Computed values

Compound & Space group & Case & Method & Remark & Result \\
\hline
VNbC2 & Imma & - & WC & doubtful: it includes the strain energy of another functional's geometry & energy of formation -0.5 eV/atom \\
TiSiO$_4$ & Cmmm & under uniaxial strain of +3% in the [001] direction & hybrid DFT (HSE06) & - & theoretical band gap 2.7 eV \\
Re$_{2}$SSe$_{3}$ & P3m1, no. 156 & - & DFT (LDA) & - & density of states within about 0.2 eV of the Fermi level 0.724 states/eV per atom \\
MoW$_5$N$_6$ & P$\bar{6}$m2 & - & PET-OMat-S (machine-learned potential) & - & bulk modulus 362 GPa \\